Calculated properties

crystal; symmetry; system; functional; remark; result
α-quartz SiO2(10-10) carrying 7.6 vicinal silanols per nm² of surface; -; reaction O-H* + AlMe3 → O-AlMe2* + CH4 (first ligand exchange), slab model with a 1.31 nm² lateral cell; r2SCAN+rVV10; -; Al-O bond length of the newly formed bond in the product 1.80 angstrom
gaseous Si(OMe)3(dmp); -; name: (3-dimethylaminopropyl)trimethoxysilane; PBE0-D3(BJ)//ωB97X-D3(BJ); not checked against measurements; "vertical ionisation energy (VIE) 7.82 eV; adiabatic IP 7.00 eV"
pristine Ir(111); -; ordered monolayer of the thiol C11H24OS (R-SH → RS* + ½ H2, R = 11-hydroxyundecyl), areal density 3.93 nm⁻², 1-molecule supercell; rev-vdW-DF2; "not checked against measurements; a thicker slab probably binds a little more strongly"; "SAM formation energy per molecule vs the unfunctionalized surface and gas-phase precursor (negative if exothermic) -2.73 eV; ΔE_rxn per unit area (vs uncoated surface + gas, negative if exothermic) -10.7 eV/nm²"
monoclinic hafnium oxide; P21/c; Sc–Si defect pair (Sc(Hf)–Si(Hf)), minimum-energy configuration at every charge state; DFT-HSE06; "the supercell may bias an open shell's anisotropy; not checked against measurements"; "hydrostatic strain-induced shift in formation energy for charge state q = -2 at ΔV/V = -1.5%, with EF at the valence band maximum 110 meV; hydrostatic strain-induced shift in formation energy for charge state q = -2 at ΔV/V = +1.5%, with EF at the valence band maximum -80 meV; formation energy at -2% (001) biaxial strain relative to the unstrained crystal, charge state -2, Fermi level at the valence band maximum 161 meV; formation energy at +2% (001) biaxial strain relative to the unstrained crystal, charge state -2, Fermi level at the valence band maximum -200 meV; ΔEf (q = -2, EF = E_VBM) at -1% strain under uniaxial stress along [100] 120 meV; ΔEf (q = -2, EF = E_VBM) at +1% strain under uniaxial stress along [100] -121 meV"
reaction Ni(CH2CHCH2)(Cp)* → Ni(CH2CHCH2)* + (Cp)* on Ni/Si-terminated NiSi(111) precovered with 4.3 I per nm²; -; slab area 1.16 × 10⁻¹⁴ cm² per cell; rev-vdW-DF2; "this method missed its lab check on clean surfaces' barriers; the layer rearranges into a higher form than its reference, and a lower one may exist; any barrier to entering the layer is left out; DFT didn't follow the whole path"; apparent activation barrier, referenced to the gas-phase reactant -0.16 eV
reaction Mo(N(CH3)2)4* → Mo(N(CH3)2)3* + N(CH3)2* on Si-terminated tetragonal MoSi2(112) precovered with 4.8 H per nm²; -; slab area 1.65 × 10⁻¹⁴ cm² per cell; harmonic transition-state theory on rev-vdW-DF2; "this method missed its lab check on clean surfaces' barriers; the saddle has no imaginary mode on a rigid slab; the surface itself rearranges; any barrier to entering the layer is left out; may be too fast, as any rise to the separated fragments isn't counted"; log10(sr) at 300 °C, with sr the reactive sticking coefficient without blocking by the layer 0.0
rutile tin dioxide; -; Re-for-Sn substitution, total magnetization (μB): 1 for q = +2, 2 for q = +1; HSE06 + one-dimensional multiphonon theory; "depends on where the coupling is taken; such values missed their lab check badly, and real capture can be far faster"; "hole capture cross section by direct multiphonon emission at room temperature for the defect in charge state +1 7.1e-21 cm²; hole capture cross section by direct multiphonon emission at 150 K for the defect in charge state +1 3.6e-22 cm²; hole capture cross section by direct multiphonon emission at 450 K for the defect in charge state +1 4.6e-20 cm²; Cp (300 K, direct multiphonon capture, defect charge q = +1 before capture) 7e-14 cm³/s; local Arrhenius activation energy of the cross-section for capturing a hole at charge +1, near 300 K 0.12 eV"
reaction of Al(CH3)(OH)2 with H2O to form Al(OH)3 and CH4 in the gas phase; -; -; transition-state theory with Eckart tunneling on CCSD(T)//ωB97X-D3(BJ); the same calculation in ωB97M-V missed its lab check on rates; "log10 of the high-pressure-limit rate constant (cm³ molecule⁻¹ s⁻¹) at 100 °C -14.1; log10 of the high-pressure-limit rate constant (cm³ molecule⁻¹ s⁻¹) at 200 °C -14.0; log10 of the high-pressure-limit rate constant (cm³ molecule⁻¹ s⁻¹) at 300 °C -13.9; log10 of the high-pressure-limit rate constant (cm³ molecule⁻¹ s⁻¹) at 400 °C -13.7"
orthorhombic strontium bismuth tantalate; Cmc21; Ce-for-Sr substitution; DD-RSH-CAM; "less sure for a partly filled d or f shell; not checked against measurements"; "ε(2+/+) − Ev 1.99 eV; Ec − ε(2+/+) 2.44 eV"
interstitial C near the interface of nitrided SiO2 on the polar faces of 4H-SiC; -; 0.6 Å into the amorphous SiO2 from interface 2, the C face, (000-1), of 4H-SiC against nitrided SiO2, bonded to 1 C + 3 Si at charge +2, bonded to 1 C + 2 Si at charge -4; DFT-HSE06; "one site in one model; its depth differs with its charge"; "total spin moment in charge state +2 0.00 μ_B; C–C bond length, the shortest bond of the C atom, in charge state +2 1.276 angstrom; intrinsic atomic orbital charge, C atom, q = +2 -0.67 e"
α-Al2O3; R-3c; interstitial W, net spin 1 μB at charge +3 and 2 μB at charge +2, in a metastable form at charge +3; DFT-r2SCAN; "one charge is never the lowest (negative U); the same atoms are lower as another defect"; "generalised configuration coordinate offset ΔQ between the +3 and +2 charge states 0.95 amu^½ Å; maximum atomic displacement between charge states +3 and +2 0.09 angstrom"
cubic trimolybdenum silicide (Mo3Si); Pm-3n; Pt-for-Mo substitution, chemical potentials bounded by the elemental phases or spontaneous vacancy formation, competing compounds not considered; DFT-r2SCAN; not checked against measurements; "solution energy of Pt under Mo-rich conditions, relative to bulk Pt 1.29 eV; solution energy of Pt under Si-rich conditions, relative to bulk Pt 0.84 eV"
monoclinic ordered Ga0.125Al0.875N; Cm; Au at an interstitial site, ordered phase of the alloy; r2SCAN with HSE06 band edges; "a lower state may be missing; not converged with the cell's size; spin-orbit coupling matters here, and is left out; less sure for a partly filled d or f shell; a charge may not be stable; the host's gap may be too narrow"; "ε(+/0) − Ev 4.34 eV; Ec − ε(+/0) 0.89 eV; ε(0/−) − Ev 4.34 eV; Ec − ε(0/−) 0.89 eV"
AlCl3* → AlCl2* + Cl* step on Al-terminated Al3Ta(110) at a CH3 precoverage of 8.6 nm⁻²; -; slab area 1.4 × 10⁻¹⁴ cm² per cell; r2SCAN+rVV10//rev-vdW-DF2; "the same calculation in rev-vdW-DF2 missed its lab check on clean surfaces' barriers; the layer has a lower arrangement that the search missed; any barrier to entering the layer is left out; no saddle was found on the path"; E_max of the proposed path vs. gas-phase reactant 0.62 eV
(0001) face of hexagonal-phase La2O3 after hydroxylation, with OH at an areal density of 10.0 nm⁻²; -; "C atom (in C6H18N3Ti; bonded to 3 H and N; one of 6 alike) of the adsorbed product of the step O-H* + Ti(NMe2)4 → O-Ti(NMe2)3* + HNMe2, areal coverage of 0.83 per square nanometer"; HSE06 ΔSCF on r2SCAN+rVV10 geometries; "not checked against measurements; one of several forms of this termination; the surface is metastable, as it has a lower form; the product may have lower forms; a little less sure, as it converged slowly"; shift of the C 1s binding energy relative to C bonded to 3 H and N in gaseous Ti(NMe2)4, mean over 8 alike atoms -1.52 eV
F on O's site in amorphous InGaZnO4 of low density (5.24 g/cm³); -; at an O site originally bonded to Ga at 1.87 Å, In at 2.11 Å, In at 2.15 Å, Fermi level at the conduction band minimum, against ½F2 and ½O2; HISS; "a learned potential made the glass; not checked against measurements; one site in one model; it settled at another place or with other bonds"; E_form, charge state +1 -0.22 eV